Computed values

elpasolite caesium silver bismuth chloride, (210) face by r2SCAN+rVV10 -> surface formation energy 0.31 J/m²
Hf$_5$Si$_3$N (P6$_3$/mcm), (10$\bar{1}$1) face by PBEsol -> surface formation energy 2.31 J/m²
MgHg2Cd2Se5 (I-4m2), (101) surface by r2SCAN+rVV10 -> surface formation energy 0.49 J/m²
Pd7B3 (P63mc), (0001) surface by r2SCAN -> surface formation energy 1.61 J/m²
In$_7$SbSe$_{20}$ (Cm), (100) face by r2SCAN+rVV10 -> surface formation energy 0.18 J/m²
Pb24O23Se (Amm2), (001) surface by r2SCAN+rVV10 -> surface formation energy 0.18 J/m²
Fe$_7$Ti$_3$O$_{15}$ (Cc), (31$\bar{1}$) face by r2SCAN (remark: may be polar) -> surface formation energy 1.11 J/m²
Ca$_3$PdCu (R3), (0001) face by r2SCAN -> surface formation energy 0.67 J/m²
Mg$_{15}$Cd$_8$ZnTe$_8$Se$_{16}$ (P1), ($\bar{1}$11) face by r2SCAN -> surface formation energy 0.38 J/m²
PdSe (P42/m), (121) surface by r2SCAN -> surface formation energy 0.73 J/m²
Ba$_{17}$Cr$_{12}$RhS$_{36}$ (P1), (10$\bar{1}$) face by r2SCAN (remark: may be polar) -> surface formation energy 0.59 J/m²
CuSn$_2$Sb$_3$ (Cc), (11$\bar{1}$) face by r2SCAN+rVV10 -> surface formation energy 0.62 J/m²
ordered Ta$_{0.6}$Nb$_{0.4}$ (I4/mmm), (105) face by r2SCAN+rVV10 -> surface formation energy 2.71 J/m²
BaSrInNbO6 (F-43m), (210) surface by r2SCAN -> surface formation energy 1.34 J/m²
zinc aluminum telluride (I$\bar{4}$), (100) face by r2SCAN -> surface formation energy 0.43 J/m²
alpha-moly disilicide, (110) face by r2SCAN -> surface formation energy 2.30 J/m²
LaPS (Pnma), (001) face by r2SCAN+rVV10 -> surface formation energy 0.69 J/m²
BaSrCeBiO$_6$ (P$\bar{1}$), (112) face by r2SCAN+rVV10 -> surface formation energy 0.76 J/m²
HgBeSe2 (P-4m2), (111) surface by r2SCAN+rVV10 -> surface formation energy 0.52 J/m²
Mn$_6$Fe$_7$ (R$\bar{3}$m), (01$\bar{1}$2) face by r2SCAN -> surface formation energy 2.05 J/m²
HfTiRu2 (P4/mmm), (114) surface by r2SCAN -> surface formation energy 2.80 J/m²
ordered CaSnAs$_{1.5}$P$_{0.5}$ (C2), (30$\bar{1}$) face by r2SCAN+rVV10 (remark: perhaps lowered by a distortion) -> surface formation energy 0.63 J/m²
NiRh$_3$ (I4/mmm), (111) face by r2SCAN -> surface formation energy 2.38 J/m²
Pb$_{15}$MnS$_{48}$ (P1), (101) face by r2SCAN+rVV10 -> surface formation energy 0.28 J/m²
BaYCuSe$_3$ (Cmcm), (010) face by r2SCAN -> surface formation energy 0.59 J/m²
La2W2O9 (P-1), (10-1) surface by r2SCAN -> surface formation energy 0.63 J/m²
RbGa3 (I-4m2), (112) surface by r2SCAN+rVV10 -> surface formation energy 0.75 J/m²
Zr$_3$BiN (Cmcm), (150) face by r2SCAN -> surface formation energy 1.22 J/m²
LaFeTeO$_6$ (P$\bar{3}$1c), (10$\bar{1}$3) face by r2SCAN (remark: perhaps lowered by a distortion) -> surface formation energy 1.10 J/m²
Sc$_3$TaRu$_4$ (I4/mmm), (213) face by r2SCAN -> surface formation energy 2.52 J/m²
Pr$_2$Ir$_3$Al (P6$_3$/mmc), (10$\bar{1}$2) face by r2SCAN -> surface formation energy 1.50 J/m²
La$_{16}$RhSi$_{11}$ (P$\bar{4}$), (100) face by r2SCAN -> surface formation energy 0.94 J/m²